First-principles data

Pt$_4$Co$_3$Fe$_2$ [C2/m, no. 12], (001) face, 22.5 Å thick film by r²SCAN => work function 4.35 eV
Ti$_2$FeSi$_2$ [C2/m, no. 12], (010) face, 5.6 Å thick film by GGA-PBEsol => work function 4.41 eV